Computed values

formula, space group, functional, result, experimental value
claudetite II (As2O3), P21/c, r2SCAN+D4, crystal density 4.05 g/cm³; E_hull (compound itself excluded from the hull) 5 meV per atom, density = 4020 kg/m³ (monoclinic (claudetite II))
Tb2MgGe2, P4/mbm, PBE, cell volume per atom 23 Å³ per atom, -